Within HSE06 on r2SCAN geometries, a Zn atom (bonded to 4 O at 1.98 to 2.10 Å) in underdense amorphous InGaZnO4 of density 4.75 g/cm³ (defect-free, melt-quenched sample 7) (remark: such values missed their lab check; a learned potential made the glass) is found to have a C_Q(⁶⁷Zn) of 13.8 MHz. Within LAK on r2SCAN geometries, a Zn atom (bonded to 4 O at 1.92 to 2.08 Å) in amorphous In-Zn-O with In:Zn = 1:5 (defect-free, melt-quenched sample 2) (remark: such values missed their lab check; a learned potential made the glass) is found to have a C_Q(⁶⁷Zn) of 22.5 MHz. A Zn atom (bonded to 4 O; to 5 O without the defect; 2.50 Å from the defect) at an O vacancy (charge +2; the missing O was bonded to 1 Ga and 3 Zn; nearest metals Zn at 2.0 Å, Zn at 2.5 Å, Zn at 2.7 Å, Ga at 2.8 Å and Ga at 3.1 Å) in amorphous In-Ga-Zn oxide (In:Ga:Zn = 1:3:6) was studied in LAK on r2SCAN geometries (remark: such values missed their lab check; a learned potential made the glass; includes a lasting rearrangement of the glass), where its C_Q(⁶⁷Zn) equals 37.0 MHz. A Zn atom (bonded to 4 O; 3.08 Å from the defect) at an O vacancy (charge 0; the missing O was bonded to 2 In, 1 Ga and 1 Zn; nearest metals Ga at 1.7 Å, In at 2.0 Å, In at 2.2 Å, Zn at 2.2 Å and Zn at 3.1 Å) in amorphous In-Ga-Zn-O (In:Ga:Zn = 2:1:1) was studied in HSE06 on r2SCAN geometries (remark: such values missed their lab check; a learned potential made the glass; it may ionize in a larger cell), where its C_Q(⁶⁷Zn) equals 23.4 MHz. A Zn atom (bonded to 4 O; 3.15 Å from the defect) at an O vacancy (charge 0; the missing O was bonded to 1 In and 3 Zn; nearest metals Zn at 1.7 Å, Zn at 1.9 Å, In at 2.2 Å, Zn at 2.4 Å and Zn at 3.1 Å) in amorphous In-Zn oxide (In:Zn = 1:3) was studied in r2SCAN meta-GGA (remark: such values missed their lab check; a learned potential made the glass; it may ionize in a larger cell), where its C_Q(⁶⁷Zn) equals 19.8 MHz and its η_Q equals 0.86. A Zn atom (bonded to 4 O; 3.13 Å from the defect) at interstitial H (charge +1; as a hydroxyl; nearest metals Zn at 2.3 Å, Zn at 2.5 Å, In at 2.5 Å, In at 2.7 Å and In at 2.9 Å) in amorphous In-Ga-Zn-O (In:Ga:Zn = 5:1:6) was studied in LAK on r2SCAN geometries (remark: such values missed their lab check; a learned potential made the glass), where its C_Q(⁶⁷Zn) equals -17.6 MHz. Within HSE06 on r2SCAN geometries, a Zn atom (bonded to 4 O; 3.63 Å from the defect) at an O vacancy holding two H (charge +2; as one H on metal and a hydroxyl; the missing O was bonded to 1 In and 3 Zn; nearest metals Zn at 2.0 Å, Zn at 2.0 Å, In at 2.1 Å, Zn at 2.4 Å and Zn at 3.6 Å) in amorphous In-Ga-Zn oxide (In:Ga:Zn = 1:1:2) (remark: such values missed their lab check; a learned potential made the glass) is found to have a C_Q(⁶⁷Zn) of -38.1 MHz. Within r2SCAN meta-GGA, a Zn atom (bonded to 4 O; 3.78 Å from the defect) at an O vacancy holding one H (charge +1; as H on metal; the missing O was bonded to 1 Ga and 3 Zn; nearest metals Ga at 1.7 Å, Zn at 1.9 Å, Zn at 2.5 Å, Zn at 2.6 Å and Zn at 3.2 Å) in amorphous In-Ga-Zn oxide (In:Ga:Zn = 1:1:4) (remark: such values missed their lab check; a learned potential made the glass; includes a lasting rearrangement of the glass) is found to have a C_Q(⁶⁷Zn) of 11.6 MHz and a η_Q of 0.45.